DFT results

MACE-MPA-0 (machine-learned potential) gives NaBa3SrTa3O12 (#166) (remark: doubtful: the cell and its end members may not have kept one structure) an excess enthalpy over a mechanical mixture of Im-3m NaBa4Ta3O12 and Im-3m NaSr4Ta3O12 of 1.760 meV per atom.